First-principles data

Crystal	Symmetry	System	Functional	Net moment [μB/atom]
tetragonal MnFe3Ni2	#99	(110) slab, 8.0 Å thin film	BEEF-vdW	2.19
L12 TaCo3	Pm-3m	(311) surface, 6.5 Å film	DFT (r2SCAN)	0.68
tetragonal IrRhCo2Al4	#123	-	vdW-DF-cx	0.03
RbRuF6 (rubidium hexafluororuthenate(V))	-	film with its surfaces parallel to the (11-20) planes, ~8 Å thick	DFT (r2SCAN)	0.38